crystal, space group, case, theory, remark, result
Al12RhRu, "Amm2, #38", "neutral interstitial N atom, 28-atom supercell, referenced to the pure elements", DFT (LDA), doubtful: it includes the strain energy of another functional's geometry, defect formation enthalpy ΔHf -2.2 eV
Al2CuCr, "P4/mmm, #123", "neutral Cr vacancy, cell size N_atoms = 32", DFT (LDA), -, D(E) averaged from about 0.4 eV below to about 0.4 eV above EF 0.532 states/eV per atom; spin polarisation in the vicinity of the Fermi level 2.19 %; net spin magnetic moment per cell 12.43 μ_B; maximum local spin moment 2.417 μ_B
BiInAu, "R-3m, #166", -, DFT-HSE06, -, calculated energy band gap 0.0 eV
L12 PdCu3, Pm-3m, "Bi substituting for Pd, 1 in 8", DFT-r2SCAN, -, length of lattice vector a 3.706 Å; avg. dopant–NN distance (12 neighbors) 2.713 Å; volume change per atom 2.807 %